First-principles data

Formula	Space group	Functional	Calculated electronic band gap [eV]	measured
Zr₂PtCuAl₄	Amm2	DFT (LDA)	0.0	-
Cs₂O	P3̄m1	DFT-HSE06	2.1	Cs2O (R-3m): band gap 2.0 eV (approximate)